DFT results

thermally activated (plasma-free) ALD of TaSi₂ on TaSi₂(101̄2) with Si termination, exposures in the order TaI₅, SiCl₄, H₂, doses: 10 Pa for 2 s then 100 Pa for 10 s then 100 Pa for 10 s, with 5 s purges | a mean-field microkinetic model on RPBE//rev-vdW-DF2 (worse than guessing on published processes) (remark: this model missed its lab check; growth from the precursor alone may be false; no growth of TaSi2; that may be false, as this functional puts deposition too far uphill; not yet steady) | net Si growth per cycle at 100 °C: -0.030 atoms/nm² | net Ta growth per cycle at 100 °C: 0.00 atoms/nm²
TiSi₂ thermal ALD with sequential Ti(C₆H₆)₂ and Si₂H₆ pulses on Si-terminated C54-type TiSi₂(111), doses: 10 Pa for 2 s then 100 Pa for 10 s, with 5 s purges | a mean-field microkinetic model on optB88-vdW//rev-vdW-DF2 (worse than guessing on published processes) (remark: this model missed its lab check; the model has no sink for the precursor's carbon, so any that stays limits growth; saturation is unsure, as dense layers rebuild the surface; no growth of TiSi2, with solid SiC favoured; that may be false, as this functional puts deposition too far uphill; the lack of growth may be false, as a ligand can't leave in the model) | net Si growth per cycle at 100 °C: 0.00 atoms/nm² | net Ti growth per cycle at 100 °C: 0.00 atoms/nm²
thermal-mode ALD of WSi₂, step 1 WF₆, step 2 SiH₃N(CH₃)₂, on the Si-terminated tetragonal WSi₂(112) growth surface, doses: 10 Pa for 2 s then 100 Pa for 10 s, with 5 s purges | a mean-field microkinetic model on r²SCAN+rVV10//rev-vdW-DF2 (worse than guessing on published processes) (remark: this model missed its lab check; some by-products' volatility is assumed; saturation is unsure, as dense layers rebuild the surface; self-limited growth, off the film's composition) | net Si growth per cycle at 200 °C: 0.00 atoms/nm² | net W growth per cycle at 200 °C: 0.35 atoms/nm²